Computed values

crystal	system	method	remark	standard Gibbs energy change at 25 °C [kJ/mol]
aqueous conversion of [Ba(NH3)(OH)(H2O)6]⁺ (distorted dodecahedral, singlet) to [Ba(NH3)(OH)(H2O)5]⁺ (capped octahedral, singlet)	reaction balanced with liquid water	PBE0-D3(BJ)/SMD//B3LYP-D4 with no outer waters	not checked against measurements	15.4
aqueous conversion of [PbBr(H2O)4]⁺ (roughly square pyramidal, singlet) to [PbBr(H2O)3]⁺ (seesaw, singlet)	reaction balanced with liquid water	ωB97M-V/SMD//B3LYP-D4 with no outer waters	not checked against measurements	-7.5
aqueous conversion of [Bi(C2H7O7P2)(H2O)7]²⁺ (dodecahedral, singlet, ligand bound by 1 phosphoryl O, protonated at alcohol O and phosphoryl O ×3) to [Bi(C2H7O7P2)(H2O)6]²⁺ (square antiprismatic, singlet, ligand bound by 2 phosphoryl O, protonated at alcohol O and phosphoryl O ×3)	balanced by liquid water; ligand, in any protonation state: 1-hydroxyethane-1,1-diphosphonate	r2SCAN-D4/SMD//B3LYP-D4 with no outer waters	not checked against measurements	-5.2
aqueous conversion of [Pb(C6H5O2)(H2O)2]⁺ (distorted seesaw, singlet, ligand bound by 1 phenolic O and 1 phenolic OH, protonated at coordinated phenolic O) to [Pb(C6H5O2)(H2O)3]⁺ (seesaw, singlet, ligand bound by 1 phenolic O, protonated at phenolic O)	balanced by liquid water; ligand, in any protonation state: catecholate	ωB97M-V/SMD//B3LYP-D4 with no outer waters	not checked against measurements	16.4
the aqueous conversion of [Mn(C3H2O4)(OH)(H2O)3]⁻ (trigonal bipyramidal, sextet, ligand bound by 1 carboxyl O) to [Mn(C3H2O4)(OH)(H2O)2]⁻ (trigonal bipyramidal, sextet, ligand bound by 2 carboxyl O)	balanced by liquid water; ligand, in any protonation state: malonate	PBE0-D3(BJ)/SMD//B3LYP-D4 with no outer waters	not checked against measurements	-14.5
the aqueous conversion of [Hg(C3H2O4)(OH)(H2O)2]⁻ (seesaw, singlet, ligand bound by 1 carboxyl O) to [Hg(C3H2O4)(OH)(H2O)]⁻ (T-shaped, singlet, ligand bound by 1 carboxyl O)	balanced by liquid water; ligand, in any protonation state: malonate	ωB97M-V/SMD//B3LYP-D4 with 12 explicit outer waters and a learned potential's vibrations	not checked against measurements; unsure by about 10 kJ/mol; a structure keeps a stray imaginary mode	1.0
aqueous conversion of [Hg(C2H7NO)(OH)]⁺ (distorted T-shaped, singlet, ligand bound by 1 alcohol OH and 1 amine N, protonated at coordinated alcohol O) to [Hg(C2H7NO)(OH)(H2O)]⁺ (T-shaped, singlet, ligand bound by 1 amine N, protonated at alcohol O)	balanced by liquid water; ligand, in any protonation state: ethanolamine	LC-ωPBE-D3(BJ)/SMD//B3LYP-D4 with no outer waters	not checked against measurements	15.2
the aqueous conversion of [Sn(C3H4N2)2(H2O)2]²⁺ (distorted seesaw, singlet, ligand bound by 2 ring N, protonated at ring N ×2) to [Sn(C3H4N2)2(H2O)]²⁺ (trigonal pyramidal, singlet, ligand bound by 2 ring N, protonated at ring N ×2)	balanced by liquid water; ligand, in any protonation state: imidazole	ωB97M-V/SMD//B3LYP-D4 with no outer waters	not checked against measurements	5.4
aqueous conversion of [WO2(C2H3O2)(OH)(H2O)2] (distorted octahedral, singlet, ligand bound by 1 carboxyl O) to [WO2(C2H4O2)(OH)2(H2O)] (octahedral, singlet, ligand bound by 1 carboxyl O, protonated at carboxyl O)	balanced by liquid water; ligand, in any protonation state: acetate	r2SCAN-D4/SMD//B3LYP-D4 with no outer waters	not checked against measurements	-7.2
the aqueous conversion of [WF3(OH)(H2O)2] (octahedral, triplet) to [WF3(OH)(H2O)2] (octahedral, singlet)	-	r2SCAN-D4/SMD//B3LYP-D4 with no outer waters	not checked against measurements	77.7
the aqueous conversion of [Ce(CHO2)(H2O)7]²⁺ (dodecahedral, doublet, ligand bound by 1 carboxyl O) to [Ce(CHO2)(H2O)8]²⁺ (tricapped trigonal prismatic, doublet, ligand bound by 1 carboxyl O)	balanced by liquid water; ligand, in any protonation state: formate	LC-ωPBE-D3(BJ)/SMD//B3LYP-D4 with no outer waters	not checked against measurements	8.8
aqueous conversion of [Cd(C2H7NO)(OH)(H2O)4]⁺ (octahedral, singlet, ligand bound by 1 amine N, protonated at alcohol O) to [Cd(C2H7NO)(OH)(H2O)2]⁺ (trigonal bipyramidal, singlet, ligand bound by 1 alcohol OH and 1 amine N, protonated at coordinated alcohol O)	balanced by liquid water; ligand, in any protonation state: ethanolamine	ωB97M-V/SMD//B3LYP-D4 with 12 explicit outer waters and a learned potential's vibrations	not checked against measurements; unsure by about 10 kJ/mol	13.0
the aqueous conversion of [TeO2F2]²⁻ (seesaw, singlet) to [TeOF2(OH)2]²⁻ (square pyramidal, singlet)	balanced by liquid water	r2SCAN-D4/SMD//B3LYP-D4 with no outer waters	not checked against measurements	19.7
the aqueous conversion of [Co(CH2N5)(CH3N5)(OH)(H2O)3]⁺ (octahedral, singlet, ligand bound by 2 ring N, protonated at ring N) to [Co(CH2N5)2(H2O)4]⁺ (octahedral, quintet, ligand bound by 2 ring N)	balanced by liquid water; ligand, in any protonation state: 5-aminotetrazolate	r2SCAN-D4/SMD//B3LYP-D4 with no outer waters	not checked against measurements	53.8
aqueous conversion of [Sn(C3H3O4)(H2O)3]⁺ (distorted seesaw, singlet, ligand bound by 1 carboxyl O, protonated at carboxyl O) to [Sn(C3H3O4)(H2O)4]⁺ (square pyramidal, singlet, ligand bound by 1 carboxyl O, protonated at carboxyl O)	balanced by liquid water; ligand, in any protonation state: malonate	ωB97M-V/SMD//B3LYP-D4 with no outer waters	not checked against measurements	4.2
aqueous conversion of [V(C2H4O2)(OH)(H2O)4]²⁺ (octahedral, triplet, ligand bound by 1 carboxyl O, protonated at carboxyl O) to [V(C2H3O2)(H2O)5]²⁺ (octahedral, triplet, ligand bound by 1 carboxyl O)	balanced by liquid water; ligand, in any protonation state: acetate	ωB97M-V/SMD//B3LYP-D4 with no outer waters	not checked against measurements	5.7